PET-OMat-S (machine-learned potential) predicts that WRu3Al2 (space group No. 123) has a VRH shear modulus G of 100.3 GPa, a Hill Young's modulus E_H of 261.2 GPa, an elastic constant C11 of 308.0 GPa, an elastic constant C12 of 153.9 GPa, an elastic constant C13 of 182.0 GPa and an elastic constant C33 of 334.9 GPa.

MACE-MPA-0 (machine-learned potential) gives Na4Ag2I5Cl (space group No. 12) a VRH shear modulus G of 5.56 GPa, a Hill Young's modulus E_H of 15.11 GPa, a max. Γ phonon freq. (computed cell) of 160.9 cm^-1, a VRH Poisson's ratio of 0.360, a longitudinal sound velocity v_l (polycrystalline) of 2.444 km/s and an aggregate shear-wave velocity V_S of 1.143 km/s.

MACE-MPA-0 (machine-learned potential) predicts that Ca2Cu3AlGe4 (space group No. 115) has a VRH shear modulus G of 34.82 GPa, a Hill Young's modulus E_H of 90.29 GPa, an elastic constant C11 of 117.0 GPa, an elastic constant C12 of 40.62 GPa, an elastic constant C13 of 55.80 GPa and an elastic constant C33 of 131.6 GPa.

PET-OMat-S (machine-learned potential) predicts that MgNb2Ir2 (space group No. 127) has a VRH shear modulus G of 44.25 GPa, a Hill Young's modulus E_H of 122.9 GPa, an elastic constant C11 of 201.0 GPa, an elastic constant C12 of 180.2 GPa, an elastic constant C13 of 149.6 GPa and an elastic constant C33 of 309.4 GPa.

PET-MAD-S 1.6 (machine-learned potential) predicts that Zn4SSePoTe (space group I-4) has a VRH shear modulus G of 25.30 GPa, a Hill Young's modulus E_H of 65.62 GPa, a max. Γ phonon freq. (computed cell) of 267.2 cm^-1, a mixing energy relative to Zn4SSeTe2 and Zn4SSePo2 in the I-42m structure of 3.002 meV per atom, a VRH Poisson's ratio of 0.297 and a longitudinal sound velocity v_l (polycrystalline) of 3.886 km/s.

MACE-MPA-0 (machine-learned potential) predicts that SrH2PbO2Br2 (space group No. 8) has a VRH shear modulus G of 9.82 GPa, a Hill Young's modulus E_H of 25.92 GPa, a VRH Poisson's ratio of 0.319, a longitudinal sound velocity v_l (polycrystalline) of 2.727 km/s, an aggregate shear-wave velocity V_S of 1.406 km/s and a Θ_D (elastic) of 171.5 K.

MACE-MPA-0 (machine-learned potential) predicts that YZrZn2 (space group No. 123) has a VRH shear modulus G of 31.33 GPa, a Hill Young's modulus E_H of 81.85 GPa, an elastic constant C11 of 92.70 GPa, an elastic constant C12 of 59.94 GPa, an elastic constant C13 of 60.95 GPa and an elastic constant C33 of 85.24 GPa.

PET-MAD-S 1.6 (machine-learned potential) predicts that ZrNb4VIr2 (space group No. 115) has a VRH shear modulus G of 68.66 GPa, a Hill Young's modulus E_H of 182.2 GPa, an elastic constant C11 of 298.1 GPa, an elastic constant C12 of 122.3 GPa, an elastic constant C13 of 112.2 GPa and an elastic constant C33 of 287.9 GPa.

PET-OMat-S (machine-learned potential) predicts that BaAuGa2 (space group R-3m) has a VRH shear modulus G of 16.64 GPa, a Hill Young's modulus E_H of 44.79 GPa, an elastic constant C11 of 88.98 GPa, an elastic constant C12 of 48.07 GPa, an elastic constant C13 of 29.02 GPa and an elastic constant C33 of 61.50 GPa.

SevenNet-l3i5 (machine-learned potential) gives BaSrPt2Sn6 (space group No. 38) a VRH shear modulus G of 10.70 GPa, a Hill Young's modulus E_H of 30.45 GPa, a max. Γ phonon freq. (computed cell) of 158.6 cm^-1, a mixing energy relative to BaPtSn3 and SrPtSn3 in the I4mm structure of 0.185 meV per atom, a VRH Poisson's ratio of 0.423 and a longitudinal sound velocity v_l (polycrystalline) of 3.160 km/s.

PET-OMAD-S (machine-learned potential) predicts that YAgCu (space group No. 107) has a VRH shear modulus G of 31.40 GPa, a Hill Young's modulus E_H of 84.04 GPa, an elastic constant C11 of 105.4 GPa, an elastic constant C12 of 70.76 GPa, an elastic constant C13 of 75.35 GPa and an elastic constant C33 of 131.6 GPa.

PET-MAD-S 1.6 (machine-learned potential) gives Ca2Y4Au4ZnAgIn6 (space group No. 44) a VRH shear modulus G of 28.71 GPa, a Hill Young's modulus E_H of 75.62 GPa, a max. Γ phonon freq. (computed cell) of 196.1 cm^-1, a mixing energy relative to CaY2Au2AgIn3 and CaY2Au2ZnIn3 in the Imm2 structure of -0.034 meV per atom, a VRH Poisson's ratio of 0.317 and a longitudinal sound velocity v_l (polycrystalline) of 3.571 km/s.

PET-OMat-S (machine-learned potential) gives Au4Ag3Al (space group No. 123) a VRH shear modulus G of 21.47 GPa, a Hill Young's modulus E_H of 60.47 GPa, an elastic constant C11 of 127.5 GPa, an elastic constant C12 of 96.11 GPa, an elastic constant C13 of 104.8 GPa and an elastic constant C33 of 121.1 GPa.

PET-OMat-S (machine-learned potential) predicts that MgIn2Ru3Co6C3 (space group No. 12) has a VRH shear modulus G of 112.3 GPa, a Hill Young's modulus E_H of 283.8 GPa, a max. Γ phonon freq. (computed cell) of 741.6 cm^-1, a mixing energy relative to MgRuCo2C and InRuCo2C in the P4/mmm structure of -5.825 meV per atom, a VRH Poisson's ratio of 0.264 and a longitudinal sound velocity v_l (polycrystalline) of 6.332 km/s.

MACE-MPA-0 (machine-learned potential) gives MgCd3Sc6Ag2 (space group No. 107) a VRH shear modulus G of 31.34 GPa, a Hill Young's modulus E_H of 80.60 GPa, a max. Γ phonon freq. (computed cell) of 228.7 cm^-1, a mixing energy relative to Mg2Sc3Ag and Cd2Sc3Ag in the P4/mmm structure of -2.414 meV per atom, a VRH Poisson's ratio of 0.286 and a longitudinal sound velocity v_l (polycrystalline) of 4.402 km/s.

PET-OMat-S (machine-learned potential) gives Tl2ZnSiTe4 (space group I-42m) a VRH shear modulus G of 10.37 GPa, a Hill Young's modulus E_H of 26.62 GPa, an elastic constant C11 of 30.63 GPa, an elastic constant C12 of 15.18 GPa, an elastic constant C13 of 10.51 GPa and an elastic constant C33 of 54.51 GPa.

SevenNet-l3i5 (machine-learned potential) predicts that BeZn2Hg2Te5 (space group No. 1) has a VRH shear modulus G of 17.01 GPa, a Hill Young's modulus E_H of 45.02 GPa, a max. Γ phonon freq. (computed cell) of 349.8 cm^-1, a mixing energy relative to BeZn4Te5 and BeHg4Te5 in the I-4 structure of 5.606 meV per atom, a VRH Poisson's ratio of 0.323 and a longitudinal sound velocity v_l (polycrystalline) of 3.203 km/s.

r2SCAN meta-GGA predicts that BeZnS2 (space group Cm) has a VRH shear modulus G of 47.38 GPa, a Hill Young's modulus E_H of 120.5 GPa, a VRH Poisson's ratio of 0.272, a longitudinal sound velocity v_l (polycrystalline) of 6.676 km/s, an aggregate shear-wave velocity V_S of 3.738 km/s and a Θ_D (elastic) of 482.1 K.

HSE06 hybrid DFT predicts that Y2VAsO8 (space group No. 119) has a VRH shear modulus G of 56.69 GPa, a Hill Young's modulus E_H of 149.5 GPa, an elastic constant C11 of 243.8 GPa, an elastic constant C12 of 44.00 GPa, an elastic constant C13 of 90.93 GPa and an elastic constant C33 of 326.3 GPa.

PET-MAD-S 1.6 (machine-learned potential) predicts that CsRb2In9 (space group No. 119) has a VRH shear modulus G of 12.73 GPa, a Hill Young's modulus E_H of 32.86 GPa, an elastic constant C11 of 45.60 GPa, an elastic constant C12 of 13.64 GPa, an elastic constant C13 of 17.26 GPa and an elastic constant C33 of 48.46 GPa.

PET-OMat-S (machine-learned potential) gives Pt7Ag6 (space group No. 166) a VRH shear modulus G of 32.62 GPa, a Hill Young's modulus E_H of 90.89 GPa, an elastic constant C11 of 211.2 GPa, an elastic constant C12 of 121.4 GPa, an elastic constant C13 of 94.60 GPa and an elastic constant C33 of 230.3 GPa.

MACE-MPA-0 (machine-learned potential) predicts that Mo4Rh8Co3Ni (space group No. 8) has a VRH shear modulus G of 132.7 GPa, a Hill Young's modulus E_H of 343.1 GPa, a max. Γ phonon freq. (computed cell) of 240.3 cm^-1, a mixing energy relative to MoRh2Co and MoRh2Ni in the Amm2 structure of -2.536 meV per atom, a VRH Poisson's ratio of 0.293 and a longitudinal sound velocity v_l (polycrystalline) of 6.416 km/s.

PET-MAD-S 1.6 (machine-learned potential) predicts that Ra2ScSbO6 (space group No. 225) has a VRH shear modulus G of 89.63 GPa, a Hill Young's modulus E_H of 217.6 GPa, an elastic constant C11 of 234.4 GPa, an elastic constant C12 of 73.13 GPa, an elastic constant C44 of 96.17 GPa and a VRH Poisson's ratio of 0.214.

PET-OMAD-S (machine-learned potential) predicts that Cu12AlAg3 (space group Immm) has a VRH shear modulus G of 44.31 GPa, a Hill Young's modulus E_H of 120.3 GPa, a max. Γ phonon freq. (computed cell) of 287.3 cm^-1, a VRH Poisson's ratio of 0.358, a longitudinal sound velocity v_l (polycrystalline) of 4.664 km/s and an aggregate shear-wave velocity V_S of 2.194 km/s.